First-principles data

Hg3SeTe2(11-20) surface (P3m1), 9.1 Å film by PET-OMat-S (machine-learned potential) -> surface energy 0.08 J m⁻²
Cu2Al3 (R-3m), (10-11) surface, 4.9 Å film by r²SCAN+D3(BJ) (remark: doubtful: it includes the strain energy of another functional's geometry) -> surface energy 1.47 J m⁻²
TiIrO4 (Cmmm), (010) surface, 9.7 Å film by DFT (PBE) (remark: doubtful: it includes the strain energy of another functional's geometry) -> surface energy 0.86 J m⁻²
TaWMo (Fmm2), (010) surface, 6.9 Å film by DFT (PBE) -> surface energy 2.90 J m⁻²
VFeCoAl(110) surface (F-43m), 7.9 Å film by DFT-LDA -> surface energy 2.65 J m⁻²
alpha-Ti(0001) surface (P6_3/mmc), 6.9 Å film by EAM (force field) -> surface energy 1.28 J m⁻²; vs expt.: Ti (P63/mmc): mean surface energy 1.7 J/m²
rocksalt ZnO(001) surface, 17.1 Å film by SevenNet-0 (machine-learned potential) -> surface energy 0.56 J m⁻²
TiSnS4(110) surface (Imma), 7.6 Å film by DFT-LDA -> surface energy 0.51 J m⁻²